Simulation summary

MACE-MPA-0 (machine-learned potential) predicts that monoclinic Hf$_2$MoWO$_{10}$ (Pm) (remark: doubtful: the cell and its end members may not have kept one structure) has an energy of mixing ΔE$_{mix}$ (reference states: HfWO$_5$ and HfMoO$_5$, both in space group Pmc21) of 2.316 meV atom⁻¹.

GGA-PBE predicts that a neutral Ge interstitial in Ge3SiO8 (C2) (24-atom cell) has a largest displacement of a host atom of 1.650 angstrom.

GGA-PBEsol predicts that tetragonal HfZrNb$_2$O$_8$ (I$\bar{4}$2m) has a ρ of 7.601 g cm⁻³, a mean NN distance of 2.051 angstrom, a lattice parameter a of 5.023 angstrom, a c of 10.10 angstrom, an average distance between Zr and its 4 nearest neighbours of 2.075 angstrom and an average distance between Hf and its 4 nearest neighbours of 2.058 angstrom.

WC gives a tetragonal titanium diantimonide(101) slab (I4/mcm) (10.8 Å slab) an average DOS within approximately ±0.2 eV of the Fermi level of 0.660 states/eV per atom.

GGA-PBEsol predicts that a corundum-type indium oxide(0001) slab (9.7 Å slab) has a surface energy of 1.2 J/m2.

GGA-PBEsol predicts that a trigonal FePtNi(11$\bar{2}$0) slab (P3m1) (4.0 Å slab) has an average DOS within approximately ±0.2 eV of the Fermi level of 1.136 states/eV per atom, a spin polarization near the Fermi level of -60.48 % and a maximum spin magnetic moment on a single atom of 2.960 μ_B.

LDA gives neutral Vac$_{Mg}$ in a sheet of magnesium iodide (supercell of 36 atoms) an electron work function of 6.3 eV.

LDA gives Sb$_{S}$ (site 3 of 8) in trigonal ordered Hg$_{0.5}$Zn$_{0.5}$S (P3m1) (12.5% Sb substitution) a lattice parameter a of 3.927 angstrom, a c of 26.83 angstrom, an average bond length at the dopant site (4 nearest neighbors) of 2.618 angstrom and a ΔV$_{atom}$/V$_{atom}$ of 3.718 %.

PET-OMat-S (machine-learned potential) predicts that tetragonal RhPtPb$_4$ (I422) has a mean atomic volume of 24 Å³/atom.

LDA predicts that neutral C$_{i}$ in triclinic Ti$_6$CN$_5$ (P$\bar{1}$) (relative to the pure elements, supercell of 24 atoms) (remark: doubtful: it includes the strain energy of another functional's geometry) has a formation energy E$_f$ of 5.5 eV.

GGA-PBEsol predicts that a (111)-oriented surface of diamond (carbon) (4.1 Å film with H-terminated surfaces) has an ionization potential of 4.1 eV.

PET-OMat-S (machine-learned potential) predicts that a trigonal ZrTi$_2$N$_3$(10$\bar{1}$0) slab (P$\bar{3}$m1) (5.4 Å slab) has a surface energy of 2.5 J/m2.